Computed values

- Mn5O6(TeO3)2 in P-1, no. 2: r2SCAN+U+rVV10 largest atomic moment 3.32 μB, magnetisation 0.00 T, lead of parallel spins over the best other order -22 meV per magnetic atom
- Nb9Mo2C9 in P-1, no. 2: r2SCAN volume 12.1 Å³ per atom
- RaSnO3 in P63/mmc: r2SCAN+rVV10 shear modulus 64 GPa, Young's modulus 163 GPa
- (101) Mn6SiB2 surface in Immm, no. 71: r2SCAN work function 4.81 eV